{"compound": "AlZr4C2S", "space_group": "P-6m2", "method": "DFT (r2SCAN)", "partial DOS of Zr 4d states at E_F per eV and Zr atom": 0.37, "partial DOS of Al 3p states at E_F per eV and Al atom": 0.13, "partial DOS of C 2p states at E_F per eV and C atom": 0.024, "partial DOS of S 3p states at E_F per eV and S atom": 0.022}
{"compound": "CsNpTiTe5", "space_group": "Pmma", "method": "r2SCAN+rVV10", "magnetization M [μB/atom]": 0.00}
{"compound": "Zr6ON", "space_group": "R-3", "method": "DFT (r2SCAN)", "bulk modulus B_0 [GPa]": 139}
{"compound": "Zr4CSb2P", "space_group": "P-3m1", "method": "DFT (r2SCAN)", "R at λ = 450 nm [%]": 45, "R at λ = 550 nm [%]": 52, "R at λ = 633 nm [%]": 48, "R at λ = 650 nm [%]": 48}
{"compound": "GaIn2Sr8", "space_group": "C2/m", "method": "DFT (r2SCAN)", "avg. Bader charge (Sr) [e]": 1.10, "avg. Bader charge (In) [e]": -2.91, "avg. Bader charge (Ga) [e]": -2.98}
{"compound": "V4Cu3YO12", "space_group": "C2/m", "method": "DFT (r2SCAN)", "Curie transition temperature [K]": 445, "magnetic transition temperature from mean-field theory (MFT) [K]": 571, "Curie–Weiss temperature [K]": 570, "energy span of the magnon dispersion [meV]": 535}
{"compound": "Hf2Cr3Ir", "space_group": "P63/mmc", "method": "DFT (r2SCAN)", "⟨μ_spin(Cr)⟩ including induced moments [μ_B]": 1.77}
{"compound": "PdRhMg2", "space_group": "P4/mmm", "method": "DFT (r2SCAN)", "R at λ = 450 nm [%]": 54, "R at λ = 550 nm [%]": 63, "R at λ = 633 nm [%]": 66, "R at λ = 650 nm [%]": 66}
{"compound": "SnAg2La2", "space_group": "P4/mbm", "method": "DFT (r2SCAN)", "R at λ = 450 nm [%]": 49, "R at λ = 550 nm [%]": 52, "R at λ = 633 nm [%]": 53, "R at λ = 650 nm [%]": 54}
{"compound": "AgHoSe2", "space_group": "P2_12_12_1", "method": "DFT (r2SCAN)", "number of electrons in occupied 4d states per Ag atom": 9.8, "mean energy of the filled silver 4d states measured from the valence band edge [eV]": -3.59, "number of electrons in occupied 5d states per Ho atom": 1.8, "number of electrons in occupied 4p states per Se atom": 4.8, "mean energy of the filled selenium 4p states measured from the valence band edge [eV]": -2.71}
{"compound": "PaY2K2Se6", "space_group": "C2/m", "method": "r2SCAN+rVV10", "number of electrons in occupied 3p states per K atom": 6.0, "mean energy of the filled potassium 3p states measured from the valence band edge [eV]": -14.66, "number of electrons in occupied 4d states per Y atom": 1.7, "number of electrons in occupied 6d states per Pa atom": 2.4, "number of electrons in occupied 5f states per Pa atom": 1.8, "mean energy of the filled protactinium 5f states measured from the valence band edge [eV]": -1.05}
{"compound": "AuTlCl2", "space_group": "R-3m", "method": "r2SCAN+rVV10", "number of electrons in occupied 6s states per Tl atom": 1.9, "mean energy of the filled thallium 6s states measured from the valence band edge [eV]": -3.59, "number of electrons in occupied 6p states per Tl atom": 0.8, "number of electrons in occupied 5d states per Au atom": 9.6, "mean energy of the filled gold 5d states measured from the valence band edge [eV]": -1.61, "number of electrons in occupied 3p states per Cl atom": 5.4}
{"compound": "InMn3C", "space_group": "Pm-3m", "method": "DFT (r2SCAN)", "number of electrons in occupied 2p states per C atom": 3.7, "barycentre of the filled part of the C 2p band referenced to the Fermi energy [eV]": -4.56}
{"compound": "Cs2CuHgCl6", "space_group": "I4/mmm", "method": "r2SCAN+rVV10 shifted to the HSE06 gap", "computed optical absorption onset relative to E_g [eV]": 0.03, "energy at which direct absorption first reaches 10 per micrometre [eV]": 2.40, "optical absorption coefficient for vertical transitions at a wavelength of 589 nm [per μm]": 0.00, "ideal solar cell efficiency η (thickness L = 0.5 μm, direct absorption) [%]": 13.1}
{"compound": "IrCoFe6", "space_group": "Cmmm", "method": "DFT (r2SCAN)", "intraband plasma frequency [eV]": 4.88, "v_F,rms [×10⁵ m/s]": 5.95, "product of electrical resistivity ρ and carrier mean free path λ [×10⁻¹⁶ Ω m²]": 13.9, "minimum plasma frequency [eV]": 4.59, "largest principal plasma frequency [eV]": 5.10, "ρλ product along the best axis [×10⁻¹⁶ Ω m²]": 12.3}
{"compound": "Pu2N2Te", "space_group": "I4/mmm", "method": "DFT (r2SCAN)", "μ_Pu [μ_B]": 3.73, "μ_N [μ_B]": -0.31, "μ_Te [μ_B]": -0.17}